At the GGA-PBEsol level, tetragonal Ru2PtNi2Al5 in P4/mmm shows a lowest zone-center optical phonon frequency (negative if imaginary) of 68.59 1/cm.

According to PET-OMat-S (machine-learned potential), orthorhombic CoCuAl2 in Pmn2_1 has a lowest zone-center optical phonon frequency (negative if imaginary) of 96.46 1/cm.

According to PET-MAD-S 1.6 (machine-learned potential), rhombohedral ordered Ga0.2Al0.8As0.8Sb0.2 in R3m has a lowest zone-center optical phonon frequency (negative if imaginary) of 43.95 1/cm.

At the GGA-PBEsol level, Cu2InAlO4 in C2/m shows a lowest zone-center optical phonon frequency (negative if imaginary) of 104.4 1/cm.